C interstitial near the nitrided SiO2/4H-SiC interface on the polar faces, 5.6 Å into the amorphous SiO2 from interface 2, the C face, (000-1), of 4H-SiC against nitrided SiO2, bonded to 2 O + 1 Si at charge +2, bonded to 1 O + 2 Si at charge -2 by r²SCAN (remark: one site in one model; includes a wider rearrangement of the stack; not converged with the cell's size; the same calculation in HSE06 missed its lab check) → transition level above valence band of 4H-SiC (+2/0) 0.48 eV